| Compound | Space group | System | Method | Remark | Result | expt. |
|---|---|---|---|---|---|---|
| Sr₂Rh₃Cu intermetallic | R3̄m | (112̄3) facet | r²SCAN | - | WF 3.0 eV | - |
| Y3Cu2Ga | P-3m1 | (11-20) surface | the study of adsorption in HSE06+D4 (starting from r2SCAN+rVV10's structures) | - | ΔE_ads of H (HSE06-D4) -1.06 eV | - |
| InSeS | P2₁/c | - | r2SCAN+rVV10 | - | crystal density 4.84 g/cc; formation energy with respect to competing phases 94 meV/atom; cohesion energy 3.33 eV atom⁻¹ | - |
| NaYTe4 | P4/nbm | - | r2SCAN+rVV10 | with most of the surface rearranged | elongation of the equilibrium crystal habit 1; flatness of the crystal's equilibrium form 1.31; fraction of the Wulff shape covered by the predominant {hkl} family 33 %; area-weighted mean surface energy from the Wulff construction 0.47 J/m²; E_f of a 5 nm nanoparticle -0.911 eV atom⁻¹; equilibrium crystal shape (ECS) sphericity Ψ 0.94 | - |
| calcium nickel copper carbide (Ca₄Ni₂CuC₅) | C2/m | - | RPBE | −0.80 eV on another face | adsorption energy of atomic hydrogen at the GGA-RPBE level -0.57 eV | - |
| Bi₇RhSb₂₄Se₄₈ | Cm | - | r2SCAN+rVV10 | - | formation enthalpy -0.3 eV atom⁻¹ | - |
| Cu10Hg3Zn2Ge5S20 | C2 | (31-2) surface | r²SCAN | may be polar | surface energy per unit area 0.5 J/m² | - |
| yttrium titanium nitride (Y₅TiN₄) | C2/m | - | r2SCAN, with faces that a learned potential relaxed and DFT didn't | - | formation energy of a 5 nm nanoparticle from MLIP-relaxed slabs (no DFT relaxation) -1.236 eV atom⁻¹ | - |
| Cu2ZnSiS4 | Pc | - | HSE06 with spin-orbit coupling where it matters, averaged at 300 K, over all directions | - | avg. mh* at the HSE06 level 1.65 m0 | - |
| nickel silicide (Ni₄Si) | I4/m | - | RPA on RPBE's orbitals, for r2SCAN's lowest face | - | RPA surface energy 2.11 J/m² | - |
| Ni2V4O9 | Cc | (10-2) surface | r2SCAN+rVV10 | - | surface energy per unit area 1.5 J/m² | - |
| BaMg₂Bi₂ intermetallic | P3̄m1 | - | r2SCAN+rVV10 | - | crystal density 5.93 g/cc; formation energy with respect to competing phases -98 meV/atom; cohesion energy 2.98 eV atom⁻¹ | density 5.95 g/cm³ (Al2CaSi2 type, X-ray density) |